r²SCAN run on Dy₅Mo₂O₁₂ [C2/m] finished: density = 7.97 g/cm³, energy above competing phases = -34 meV/atom
r2SCAN+rVV10 run on TiZn₂In [P4/mmm] finished: bulk modulus = 108 GPa
r2SCAN+U run on Cr₃VO₆ [R3] finished: net magnetic moment = 0.1 μB/atom
r2SCANh run on BaSr7Nb16O32 [Cm] finished: calculated band gap with spin-orbit coupling = 1.81 eV, density = 6.07 g/cm³, energy above competing phases = 5 meV/atom
r²SCAN run on AgCuI₂ [I-42d] finished: volume = 31 Å³/atom
r²SCAN run on GdHO [F-43m] finished: density = 7.49 g/cm³, energy above competing phases = -42 meV/atom, cohesive energy = 5.47 eV/atom
r2SCAN+rVV10 run on Th₅AsSe₄ [Immm] (remark: 99% if the elements aren't told apart) finished: share of the equilibrium shape on its main form of face = 66 %
r2SCANh run on Mg₃₁NbC₄₈ [Cm] finished: formation energy = 0.1 eV/atom
r2SCAN+rVV10 run on TlSc₃N₂ [P6₃/mmc], (0001)-oriented surface finished: surface energy = 1.9 J/m2
r2SCAN+rVV10 run on hexagonal BiPO₄ [P3₁21], (10-10)-oriented surface finished: surface energy = 0.7 J/m2
r²SCAN run on SrGa₄ [I4/mmm], (110)-oriented surface finished: work function = 3.6 eV
r2SCAN+rVV10 run on IrSn₃S [C2/c] finished: volume = 24 Å³/atom
r2SCAN+rVV10 run on SrPd₃Cu₂ [P6/mmm], (21-32)-oriented surface finished: surface energy = 1.6 J/m2
r²SCAN run on Pd₃Te₄ [P-3m1] finished: bulk modulus = 75 GPa
r²SCAN run on ErPdSi [Pmmn] finished: density = 9.17 g/cm³, energy above competing phases = -45 meV/atom, states at Fermi level = 0.28 per eV per atom
r2SCAN+rVV10 run on chalcopyrite LiInTe2 [I-42d] finished: binding energy of a hydrogen-like donor = 43.1 meV, orbital radius of a hydrogen-like donor = 18.6 Å, static permittivity that screens a point charge = 9.1